TiCuSb (001) (space group I4/mmm), slab thickness = 20.1 Å by r2SCAN => surface formation energy 0.8 J/m²
Sc3AgIn2 (space group P4/mmm), (110) surface, 9.5 Å film by LDA (remark: doubtful: it includes the strain energy of another functional's geometry) => surface formation energy 1.4 J/m²
RuNi2Cu (space group R3m), (11-20) surface, 7.7 Å film by r2SCAN+rVV10 => surface formation energy 2.6 J/m²
IrPdSi<sub>2</sub> (010) (space group Pmc2<sub>1</sub>), slab thickness = 6.1 Å by optB88-vdW (remark: doubtful: it includes the strain energy of another functional's geometry) => surface formation energy 2.0 J/m²
SrRuAgP (100) (space group P4/nmm), slab thickness = 6.0 Å by mBEEF (remark: doubtful: it includes the strain energy of another functional's geometry) => surface formation energy 1.1 J/m²
MgPt<sub>2</sub>Ga (10-10) (space group P6<sub>3</sub>/mmc), slab thickness = 11.0 Å by r2SCAN => surface formation energy 1.7 J/m²
CdInAsS (11-20) (space group R3m), slab thickness = 8.5 Å by r2SCAN+SOC (remark: doubtful: it includes the strain energy of another functional's geometry) => surface formation energy 0.5 J/m²
CoPt3Ni3 (space group Imm2), (010) surface, 7.2 Å film by PBEsol => surface formation energy 2.4 J/m²
B<sub>2</sub>NP (110) (space group Pmc2<sub>1</sub>), slab thickness = 5.0 Å by WC (remark: doubtful: it includes the strain energy of another functional's geometry) => surface formation energy 0.5 J/m²
SrGeTeO<sub>6</sub> (11-20) (space group P312), slab thickness = 5.1 Å by HSE06 => surface formation energy 1.0 J/m²
RhPt<sub>2</sub>Ni<sub>2</sub>Al<sub>5</sub> (110) (space group P4/mmm), slab thickness = 6.2 Å by HSE06 (remark: doubtful: it includes the strain energy of another functional's geometry) => surface formation energy 1.5 J/m²
Cs<sub>3</sub>K<sub>2</sub>AuAs<sub>2</sub> (11-20) (space group R-3m), slab thickness = 8.9 Å by PBEsol => surface formation energy 0.3 J/m²